Simulation summary

With r2SCAN, we obtain for Sc3NiC4 [Immm] (remark: without LO-TO splitting) an ω_max(Γ) of 1039 1/cm.
Calculations on α-MgH2 [P42/mnm] with r2SCAN (remark: without LO-TO splitting) yield an ω_max(Γ) of 1517 1/cm.